First-principles data

Ti self-diffusion along the (10-11)[1-210] symmetric tilt grain boundary in hcp Ti was studied in PBEsol (remark: the same calculation in r2SCAN missed its lab check), where its Ti self-interstitial formation energy equals 1.79 eV.